First-principles data

MoRuV2 (311) surface (space group Fm-3m); r2SCAN+rVV10; work function: 4.0 eV
AsSe2 (space group C2); HSE06 hybrid DFT; calculated least direct gap: 1.30 eV
anglesite (lead sulphate); DD-r2SCANH with spin-orbit coupling; excess of the least direct gap over the band gap by DD-r2SCANH: 0.26 eV
Sc5AsSe4 (space group Immm), (010) surface; r2SCAN meta-GGA; adsorption energy of whole NH3 in r2SCAN: -0.99 eV
Mg2Ni3O6 (space group C2/m); HSE06 hybrid DFT; calculated band gap: 2.0 eV
chalcopyrite zinc silicon phosphide; HSE06 hybrid DFT; formation energy: -0.4 eV/atom; vs experimental value: formation enthalpy = -123.9 kJ/mol
Li2CaSiS4 (space group I-42m); HSE06 hybrid DFT; calculated band gap: 3.7 eV
Ti3Mo2GeC4 (space group P63/mmc), (10-12) surface; r2SCAN meta-GGA; work function: 4.0 eV